DFT results

crystal, case, theory, remark, principal ⁵³Cr hyperfine value (smallest in size) [MHz], principal ⁵³Cr hyperfine value (middle in size) [MHz], principal ⁵³Cr hyperfine value (largest in size) [MHz], core-polarization part of the isotropic ⁵³Cr hyperfine coupling [MHz]
c-silicon, "chromium-gold pair (Cr_i–Au_Si), charge 0, spin 3/2, about C3v symmetry, nucleus: Cr with 9 Si at 2.51 to 2.75 Å and 1 Au at 2.61 Å, part of the defect and with the most spin", HSE, "transition-metal guests' couplings missed their lab check; may be spin-contaminated; sensitive to the k-mesh; the orbital term is left out, and may be large", 14.8, 14.8, 16.2, 66.8